Simulation summary

Task: estimate the r2SCAN result for Ba2FeLi in R3m (remark: not the ground state; doubtful: the run may have ended in a false, metastable or unconverged electronic or spin state).
Answer: lowest q = 0 optical phonon frequency ν_opt (minus sign if imaginary) -312.1 cm-1